Computed values

At the HSE06 level, a S dopant on an O site in ferroelectric orthorhombic HfO2 (at the 4a Wyckoff position with 3 Hf + 1 O neighbours, average distance 2.21 Å) (remark: this charge state isn't settled) shows a d_NN(S–O) at q = +6 of 1.55 angstrom and an off-centre displacement of the S atom at charge +6 of 1.43 angstrom. According to HSE06-D3(BJ)//r2SCAN+rVV10, the reaction O-NbF4* + H2O → O-NbF3(OH)* + HF (co-reactant's ligand exchange; following O-H* + NbF5 → O-NbF4* + HF; the grafted Nb is bonded to one O and one OH of the surface) on (101)-oriented alpha-cristobalite SiO2 with a silanol number of 4.9 OH/nm2 (all single silanols) (1.63 nm² supercell) (remark: r2SCAN+rVV10 missed its lab check on barriers) has a transition-state energy above the adsorbed reactants of 0.85 eV, a ΔE‡ relative to separated reactants of -0.03 eV, a reverse barrier height measured from the adsorbed product state of 0.03 eV and an overall barrier E_b (biggest climb from any state to a downstream state, up to and including desorption) of 1.30 eV.